Calculations on monoclinic Co1 Fe1 Ni3 Pt5 [Cm] with PBEsol yield an E_form of -0.13 eV/atom. With r2SCAN+D3(BJ)-ATM, we obtain for hexagonal Cl1 In1 K6 Te4 [P6_3mc] an E_form of -1.36 eV/atom. Calculations on HgZnTe2 [I-42d] with r2SCAN+rVV10 yield an E_form of -0.34 eV/atom. Calculations on monoclinic ordered Sn0.5Si0.1Ge0.4 [Cm] with HSE06 (remark: doubtful: it includes the strain energy of another functional's geometry) yield an E_form of 0.09 eV/atom. Calculations on monoclinic Ni5 Pt2 [C2/m] with HSE06 (remark: doubtful: it includes the strain energy of another functional's geometry) yield an E_form of -0.23 eV/atom. Calculations on monoclinic S6 Se4 Sn3 Ti2 [C2/m] with vdW-DF-cx yield an E_form of -0.80 eV/atom. With GAM, we obtain for C14 Laves phase ScTc2 (remark: doubtful: it includes the strain energy of another functional's geometry) an E_form of -0.08 eV/atom. Calculations on cubic Nb1 Ni5 [F-43m] with PBEsol yield an E_form of -0.22 eV/atom. With r²SCAN, we obtain for hexagonal Ce1 P1 Pd1 [P6_3/mmc] (remark: doubtful: it includes the strain energy of another functional's geometry) an E_form of -1.33 eV/atom. With HSE06, we obtain for orthorhombic N6 W1 Zr3 [Cmc2_1] an E_form of -1.32 eV/atom. Calculations on ScNi2Ga [Fm-3m] with PBEsol yield an E_form of -0.60 eV/atom. With LDA, we obtain for tetragonal In4 Nb1 Rh6 Ti1 [I4/mmm] (remark: doubtful: it includes the strain energy of another functional's geometry) an E_form of -0.47 eV/atom. Calculations on rhombohedral Ge4 Pd2 Pt1 [R-3m] with HSE06 (remark: doubtful: it includes the strain energy of another functional's geometry) yield an E_form of -0.39 eV/atom. With PET-MAD-S 1.6 (machine-learned potential), we obtain for monoclinic As6 La1 Y5 [C2/m] an E_form of -1.82 eV/atom. Calculations on FeCo2Al3 [P4/mmm] with PBEsol yield an E_form of -0.54 eV/atom. With LDA, we obtain for CaZrAsPO8 [Cm] (remark: doubtful: it includes the strain energy of another functional's geometry) an E_form of -2.75 eV/atom. Calculations on orthorhombic Cr2 Fe6 Mn3 Mo1 [Immm] with AM05 (remark: doubtful: it includes the strain energy of another functional's geometry) yield an E_form of 0.09 eV/atom. Calculations on monoclinic Br1 F2 Hg1 Rb1 [P2_1/m] with LDA (remark: doubtful: it includes the strain energy of another functional's geometry) yield an E_form of -1.81 eV/atom. Calculations on tetragonal Ca2 In1 Zn7 [P-4m2] with r2SCAN+SOC (remark: doubtful: it includes the strain energy of another functional's geometry) yield an E_form of -0.26 eV/atom. With PBEsol, we obtain for RuRhCoAl [P3m1] an E_form of -0.17 eV/atom. Calculations on rhombohedral Ba4 Hf1 O12 Ru3 [R-3m] with r²SCAN yield an E_form of -2.51 eV/atom. Calculations on hexagonal Ir3 Y2 Zr1 [P6_3/mmc] with PET-OMat-S (machine-learned potential) yield an E_form of -0.86 eV/atom. Calculations on IrNiCuAl2Ga [I4mm] with SevenNet-0 (machine-learned potential) (remark: doubtful: it relaxed to a cell whose proportions differ from the given one's by over 8%) yield an E_form of -0.49 eV/atom. Calculations on monoclinic Mg13 Mn1 [C2/m] with PET-OMat-S (machine-learned potential) (remark: not the ground state) yield an E_form of 0.06 eV/atom.